First-principles data

[DFT (LDA)] CaMgZn2Bi2N6 [P1] (remark: doubtful: it includes the strain energy of another functional's geometry): mixing energy relative to CaMg3Bi2N6 and CaZn3Bi2N6 in the P1 structure = -2.390 meV atom⁻¹
[DFT-HSE06] CaMg2ZnBi2N6 [P1] (remark: doubtful: it includes the strain energy of another functional's geometry): mixing energy relative to CaMg3Bi2N6 and CaZn3Bi2N6 in the P1 structure = 2.355 meV atom⁻¹